Q: What does HSE06 hybrid DFT give for W substituting for V (site 4 of 4) in V15Rh [Pm-3m] (1 in 30) (remark: doubtful: the cells may differ in a second way, such as a distortion that only some of them made, so their differences needn't come from the stated change)?
A: The density of electronic states g(E) within roughly 0.4 eV on either side of the Fermi level is 0.970 states/eV per atom.

Task: estimate the DFT (PBEsol) result for a thin (110)-oriented layer of AuPtFe2 (about 8 Å thick, with Li for the outermost Au).
Answer: workfunction 4.1 eV

Task: estimate the r2SCAN meta-GGA result for PdRhIr [P-3m1].
Answer: mean atomic volume 14 Å^3/atom

Task: estimate the rev-vdW-DF2 result for a Pb-on-In substitution (6-fold site) in In3Pt2 [P-3m1] (1 in 18) (remark: doubtful: it includes the strain energy of another functional's geometry).
Answer: substitution energy E_sub 1.3 eV

Task: estimate the r2SCAN meta-GGA result for an Au-on-Ni substitution (site 3 of 3) in Ni5Co3 [Cmmm] (1 in 20).
Answer: density of electronic states g(E) within roughly 0.4 eV on either side of the Fermi level 0.929 states/eV per atom, degree of spin polarisation around EF -71.51 %, net spin magnetisation per cell 35.67 μB and maximum local spin moment 1.958 μB

Q: What does HSE06 hybrid DFT give for an In-on-Ge substitution in Ba2GeP2 [P21/c] (1 in 8)?
A: The calculated largest eigenvalue gap in the neighborhood of the Fermi level is 0.526 eV, the calculated energy of the lowest unoccupied state relative to the highest occupied state is 0.526 eV, the net spin magnetisation per cell is 1 μB and the maximum local spin moment is 0.088 μB.

Q: What does vdW-DF-C09 give for the (010) surface plane of La6C2N [C2/m] (7.3 Å film)?
A: The calculated bandgap is 0.0 eV.

Q: What does r²SCAN+D3(BJ) give for Ga substituting for Pt (next to 5 S and 1 Se) in Pt4S3Se3Te2 [P1] (1 in 8)?
A: The density of electronic states g(E) within roughly 0.4 eV on either side of the Fermi level is 0.226 states/eV per atom.

Q: What does DFT (PBEsol) give for a Hf-on-Sr substitution (8-fold site) in β-Sr2SiO4 [P21/c] (1 in 8)?
A: The net spin magnetisation per cell is 1.917 μB.

Task: estimate the HISS result for a Pb-on-Ag substitution in AgCo2S4 [I41/amd] (1 in 4).
Answer: density of electronic states g(E) within roughly 0.4 eV on either side of the Fermi level 0.139 states/eV per atom

Q: What does r²SCAN+rVV10 give for a Ta-on-Mo substitution (site 3 of 3) in Mo3WSe4Te4 [Pmm2] (1 in 6)?
A: The net spin magnetisation per cell is 0.923 μB and the maximum local spin moment is 0.283 μB.

Task: estimate the r²SCAN+SOC result for the (10-10) surface of Ta2PdAl3 [P63/mmc] (8.9 Å film).
Answer: calculated bandgap 0.0 eV

Q: What does HSE06 hybrid DFT give for Mg4Pt2AgPd5 [C2/m]?
A: The density of electronic states g(E) within roughly 0.4 eV on either side of the Fermi level is 0.276 states/eV per atom.

Q: What does DFT (PBEsol) give for Mn substituting for Ag in Ag2CdGeS4 [I-42m] (1 in 8) (remark: doubtful: the moment doesn't fit the electron count, so bands are partly filled on this k-mesh)?
A: The calculated energy of the lowest unoccupied state relative to the highest occupied state is 0.000 eV.

Q: What does SevenNet-l3i5 (machine-learned potential) give for orthorhombic Ba2SiO4 [Pnma]?
A: The enthalpy of formation is -3.0 eV atom⁻¹.
Experiment gives Ba2SiO4 (Pnma) a formation enthalpy of -2272.3 kJ/mol, or -3.3644 eV/atom (orthorhombic, 298 K).

Q: What does MACE-MPA-0+D3(BJ) (machine-learned potential) give for BiSbGeO5 [Cm]?
A: The isotropic aggregate VS is 2.348 km s⁻¹ and the θD from the mean sound velocity is 317.4 K.